First-principles data

According to HSE06, N substituting for Se (6-fold site) in Ti3Se4 (P63/m) (6.25% N) has a density of states N(E) averaged over approximately E$_{F}$ ± 0.4 eV of 0.375 states/eV per atom.

At the r2SCAN level, a Co$_\text{Ga}^{0}$ center in V$_{2}$CoGa (#123) (32-site supercell) shows a density of states N(E) averaged over approximately E$_{F}$ ± 0.4 eV of 0.988 states/eV per atom.

According to r2SCAN, Co substituting for Ni in Ta5Ni4P4 (P-1) (1 in 8) has a density of states N(E) averaged over approximately E$_{F}$ ± 0.4 eV of 0.420 states/eV per atom.

At the r2SCAN level, TiMo$_{2}$NbS$_{8}$ (#44) shows a density of states N(E) averaged over approximately E$_{F}$ ± 0.4 eV of 0.192 states/eV per atom, a spin polarization ratio near the Fermi energy of 29.71 % and a maximum local spin moment of 0.407 μB.

At the r²SCAN-L level, a Pb$_\text{Bi}$ center in PdSn$_{6}$Bi$_{2}$ (#157) (on 1 of 6 sublattice sites) shows a density of states N(E) averaged over approximately E$_{F}$ ± 0.4 eV of 0.442 states/eV per atom.

According to HSE06, a W$_\text{Ti}$ center in Ti$_{2}$ZnN (#194) (on 1 of 16 sublattice sites) has a density of states N(E) averaged over approximately E$_{F}$ ± 0.4 eV of 0.375 states/eV per atom.

At the PBEsol level, a Ge$_\text{Al}$ center (site 1 of 3) in Pd$_{4}$NiAl$_{5}$ (#123) (on 1 of 20 sublattice sites) shows a density of states N(E) averaged over approximately E$_{F}$ ± 0.4 eV of 0.343 states/eV per atom.

According to r²SCAN+SOC, an Ag$_\text{Au}$ center in Au$_{2}$In$_{3}$ (#164) (doped with 8.33% silver) (remark: doubtful) has a density of states N(E) averaged over approximately E$_{F}$ ± 0.4 eV of 0.370 states/eV per atom.

According to r²SCAN+D3(BJ), an Au$_\text{Zn}^{0}$ center in Mg$_{2}$Sc$_{2}$Au$_{2}$AgZn (#115) (32-site supercell) has a density of states N(E) averaged over approximately E$_{F}$ ± 0.4 eV of 0.489 states/eV per atom.

At the HISS level, ZnC (#164) (remark: doubtful) shows a density of states N(E) averaged over approximately E$_{F}$ ± 0.4 eV of 0.156 states/eV per atom.

At the LDA level, a neutral Cu-on-Ti antisite in TiNi2CuAl2 (Amm2) (24-atom cell) shows a density of states N(E) averaged over approximately E$_{F}$ ± 0.4 eV of 0.627 states/eV per atom.

According to PBEsol, Ba$_{2}$MgAg$_{7}$ (#115) has a density of states N(E) averaged over approximately E$_{F}$ ± 0.4 eV of 0.421 states/eV per atom.

At the HSE06 level, Si$_{6}$GeSn$_{5}$ (#8) shows a density of states N(E) averaged over approximately E$_{F}$ ± 0.4 eV of 0.055 states/eV per atom.

At the r2SCAN level, Fe$_{4}$RhNi$_{3}$ (#51) shows a density of states N(E) averaged over approximately E$_{F}$ ± 0.4 eV of 0.765 states/eV per atom, a spin polarization ratio near the Fermi energy of -61.71 % and a maximum local spin moment of 3.117 μB.

At the HSE06 level, a Zr$_\text{Ta}$ center (site 1 of 3) in Ta$_{3}$Nb$_{2}$C$_{2}$N$_{3}$ (#156) (on 1 of 12 sublattice sites) shows a density of states N(E) averaged over approximately E$_{F}$ ± 0.4 eV of 0.355 states/eV per atom.

At the HSE06 level, BaBi2 (I41/amd) shows a density of states N(E) averaged over approximately E$_{F}$ ± 0.4 eV of 0.455 states/eV per atom.